crystal, symmetry, functional, remark, result
F2 O4 Zn5, "Pmn21, #31", r2SCAN meta-GGA, no self-trapped carrier was found, self-trapping energy EST of a hole 0.00 eV
Al1 Cs2 F6 In1, "Fm-3m, #225", r2SCAN meta-GGA, -, self-trapping energy EST of a hole 1.87 eV; ε_STH − ε_VBM 3.89 eV
RbBiO2, C2/c, r2SCAN meta-GGA, -, self-trapping energy EST of a hole 0.26 eV; ε_STH − ε_VBM 0.72 eV
Bi1 Ca2 O6 Ta1, "R3, #146", r2SCAN meta-GGA, -, self-trapping energy EST of a hole 0.88 eV; ε_STH − ε_VBM 1.84 eV